Calculated properties

According to r²SCAN, La substituting for Zr in ZrW2O8 (space group Pmn21) (1 in 4) has a total magnetic moment per cell of 1 Bohr magnetons and a maximum atom-resolved spin moment of 0.228 Bohr magnetons.

At the GGA-PBEsol level, PtPd2Al (space group I4/mcm) shows a B0 of 208 GPa.

At the GGA-PBEsol level, a Be-for-Mg substitution in RbNaMg2Bi2 (space group P4mm) (1 in every 8 substituted) shows a computed highest occupied to lowest unoccupied eigenvalue gap of 0.156 eV.

According to r²SCAN, BaRhGe3(100) surface (space group I4mm) (slab thickness = 9.0 Å) has an average nearest-neighbour interatomic distance of 2.643 Å, a slab thickness between the outermost nuclei of 7.044 Å and a minimum atomic pair distance r_min of 2.414 Å.

According to r²SCAN, P substituting for S (5-fold site) in SrYCuS3 (space group Cmcm) (1 in 18) has a lattice parameter a of 3.935 Å, a b-axis length of 13.02 Å, a c lattice constant of 10.28 Å, an average distance from the dopant atom to the nearest neighboring atom of 2.269 Å and a ΔV_atom/V_atom of 0.554 %.

At the HSE06 level, Ru4Pd2Ni2Si5Ge3 (space group Cm) shows a formation energy of -0.6 eV atom⁻¹.

According to PET-OMat-S (machine-learned potential), CuInSn (space group R-3m) (remark: without LO-TO splitting) has a highest-frequency Γ mode without LO–TO splitting of 143 cm-1.

At the HSE06 level, neutral Ag on the Al site in Ag5Al (space group P4/mmm) (silver-rich, 24 atoms/cell) (remark: doubtful: it includes the strain energy of another functional's geometry) shows a defect formation enthalpy ΔHf of 0.0 eV.

At the GGA-PBEsol level, Pb substituting for Bi in Sc4ZrNi2Bi (space group Fmmm) (1 in 4) shows a ΔE_sub of 0.5 eV.

At the HSE06 level, MgLu2TiO6(11-20) surface (space group R-3) (slab thickness = 10.9 Å) shows an average nearest-neighbour interatomic distance of 1.985 Å, a slab thickness between the outermost nuclei of 9.925 Å and a minimum atomic pair distance r_min of 1.820 Å.

At the r²SCAN level, a neutral missing Pt atom (4-fold site) in Y2Pt3CuGe4 (space group P-4m2) (supercell size: 30 atoms) shows a density of states within about 0.4 eV of the Fermi energy of 0.401 states/eV per atom.

According to optB88-vdW, a (10-10) thin film of Ca2RhZn3 (thickness: approx. 9 Å, indexing: ordered cell, substitution: Sr for outermost Ca) has a computed VBM–CBM gap of 0.0 eV.

At the r²SCAN level, Sc2Pt5Ge (space group Pbam) shows a density of states within about 0.4 eV of the Fermi energy of 0.544 states/eV per atom.

At the LDA level, a neutral K vacancy in Rb2KAt3 (space group P-3m1) (24-atom cell) (remark: doubtful: the moment doesn't fit the electron count, so bands are partly filled on this k-mesh) shows a total magnetic moment per cell of 0.898 Bohr magnetons and a maximum atom-resolved spin moment of 0.137 Bohr magnetons.

According to HISS, Ta3B2 (space group P4/mbm) has a density of states within about 0.4 eV of the Fermi energy of 0.200 states/eV per atom.

At the AM05 level, La2Pd7PtAl6 (space group Pm) (remark: doubtful: it includes the strain energy of another functional's geometry) shows a ΔE_mix vs. R-3m LaPt4Al3 and R-3m LaPd4Al3 of 6.239 meV atom⁻¹.

According to HSE06, Tl2RuCl2Br4(001) surface (space group C2/m) (slab thickness = 5.8 Å) has a maximum atom-resolved spin moment of 1.630 Bohr magnetons.

At the LDA level, CsKTeSe (space group P3m1) shows an atomic volume of 40 A^3/atom.

According to rev-vdW-DF2, Y3GeTe2 (space group C2/m) has a density of states within about 0.4 eV of the Fermi energy of 0.333 states/eV per atom.

At the HSE03 level, Ru2Cu3Al5 (space group C2/m) shows a computed VBM–CBM gap of 0.0 eV.

At the BLYP level, the (11-20) surface of PdNiF2 (space group R-3m) (8.6 Å film) (remark: doubtful: it includes the strain energy of another functional's geometry) shows a surface energy γ of 0.4 J m-2.

According to BLYP, Cd4HgSSe4(100) surface (space group Imm2) (slab thickness = 4.3 Å) has an electron affinity χ of 3.6 eV.

At the r²SCAN level, In substituting for Ga in MnGaGe (space group P4/nmm) (1 in 8) shows a lattice parameter a of 4.075 Å, a c lattice constant of 5.937 Å, an average distance from the dopant site to its 9 nearest neighbors of 2.830 Å and a ΔV_atom/V_atom of 2.704 %.

According to r²SCAN, a Zn-for-P substitution in a sheet of AgP2VS6 (1 in every 4 substituted) (remark: not the ground state; doubtful: the reference from which the result counts may be unsound) has a ΔE_sub of 1.4 eV.